We ran LAK ΔSCF on r2SCAN geometries on a Zn atom (with a share of the trapped electrons; neighbours O at 1.99, 2.00 and 2.12 Å; nearest metal Ga at 2.43 Å; 2.71 Å from the defect) at interstitial H (charge -1; as a hydroxyl; nearest metals Zn at 2.4 Å, Zn at 2.6 Å, Zn at 2.7 Å, Zn at 2.7 Å and Zn at 2.7 Å) in amorphous Ga-Zn oxide (Ga:Zn = 1:5) (remark: not checked against measurements; a learned potential made the glass; metals trap two of the electrons, and in HSE06 such forms are almost never as stable as charge +1; includes a lasting rearrangement of the glass; without the cell's charged background, about 0.2 eV higher per unit of positive charge) and found that its EB(Zn 2p) − ⟨EB(Zn 2p, defect-free film)⟩ is -0.12 eV.